Computed values

- clean InAs(110), reaction Bi (adatom) + As (top layer) → Bi (top layer) + As (adatom) (an adatom's exchange into the top layer), 1.57 nm² cell: rev-vdW-DF2//r²SCAN+rVV10 (remark: not checked against measurements) reaction energy 0.56 eV, reaction energy (to the product, at the best site found) 0.52 eV
- reaction CCHCHCHCHC* + O* → CCHCHCHCC* + OH* on the Ir(111) surface: r²SCAN+rVV10//rev-vdW-DF2 (remark: not checked against measurements) reaction energy (each species adsorbed separately) 0.84 eV
- hydrogenation of the surface acac ligand to Hacac* by H$_2$O*, leaving OH*, on Rh(111), Hacac: acetylacetone (enol), acac: acetylacetonate: rev-vdW-DF2 (remark: not checked against measurements) reaction energy (each species adsorbed separately) 0.08 eV
- dissociation of adsorbed CHCHCO into adsorbed CCHCO and H on Ni(111): rev-vdW-DF2 (remark: not checked against measurements) reaction energy (each species adsorbed separately) 0.06 eV
- amorphous SiN:H containing 20 at.% hydrogen (modeled as Si$_{44}$N$_{62}$H$_{26}$), reaction Si-N + HF → Si-F + H-N of one molecule with one Si-N bond, lowest located in a site search for this bond type: rev-vdW-DF2 on r²SCAN+rVV10 geometries (remark: the same calculation in r2SCAN+rVV10 missed its lab check on reaction energies; the glass is a bond-switching model) reaction energy (from the free gas and the empty glass, negative if favourable) -1.48 eV
- the reaction Al(CH3)2ClF* → Al(CH3)ClF* + CH3* on Al-terminated γ-TiAl(110): RPBE//rev-vdW-DF2 (remark: this method puts whole depositions too far uphill) reaction energy (each species adsorbed separately) 0.11 eV
- hydroxylated rutile-SnO$_2$(110) carrying 4.7 terminal OH nm⁻² and 4.7 bridging OH nm⁻², reaction O-H* + (O)2Sn(NMe2)2* → (O)3Sn(NMe2)* + HNMe2 (later ligand exchange; following O-H* + Sn(NMe2)4 → O-Sn(NMe2)3* + HNMe2 and then O-H* + O-Sn(NMe2)3* → (O)2Sn(NMe2)2* + HNMe2; the grafted Sn is bonded to two O of the surface), surface cell area 1.29 nm²: rev-vdW-DF2//r²SCAN+rVV10 (remark: not checked against measurements; charge probably enters the slab's conduction band, so it's sensitive to the k-mesh and method; sensitive to the slab's thickness; the proton has already passed before the step; the starting fragment isn't quite the equation's) reaction energy (to the adsorbed products, before desorption) 1.33 eV, desorption energy of the gaseous product 0.53 eV
- the reaction WOCl4* + SiH3* → WOCl3* + SiH3Cl* on W(110): RPBE//rev-vdW-DF2 (remark: this method puts whole depositions too far uphill) reaction energy (each species adsorbed separately) -0.85 eV
- Si(100)-(2×1), with one H on each dimer atom, reaction Si-H* + Mo(cht)(CO)3 → Si-Mo(CO)3(cht·H)* (Mo(cht)(CO)3 = tricarbonyl(cycloheptatriene)molybdenum), 1.18 nm² cell: r²SCAN+rVV10 (remark: not checked against measurements) reaction energy (from the separated reactants to the adsorbed products) -0.27 eV
- H-covered Ge(001)-2×1, strained by −3.0% in its plane, reaction H* + H* → H2(g) (recombinative desorption) with one atom from each of two neighbouring top atoms that aren't dimerised (GeH-H and GeH-H), 2.41 nm² cell: RPBE//r²SCAN+rVV10 (remark: not checked against measurements) reaction energy (to the separated products) -0.34 eV, reaction energy (to the adsorbed products, before desorption) -0.36 eV, desorption energy of the gaseous product 0.02 eV
- reaction Mo(PhEt)* → Mo* + PhEt* on Mo(110), PhEt: ethylbenzene: rev-vdW-DF2 (remark: this method puts whole depositions too far uphill) reaction energy (each species adsorbed separately) 0.02 eV
- amorphous Si$_3$N$_4$ surface with 4.3 NH$_2$ nm⁻² and 4.3 NH nm⁻², reaction N-H* + Mo(NMe2)4 → N-Mo(NMe2)3* + HNMe2 (Mo(NMe2)4 = tetrakis(dimethylamido)molybdenum), 1.16 nm² surface unit cell: r²SCAN+rVV10 (remark: not checked against measurements; its edge-sharing tetrahedra may be unusually reactive; one patch of a glass that a learned potential made; the slab has a lower form) reaction energy (from the separated reactants to the separated products) -0.39 eV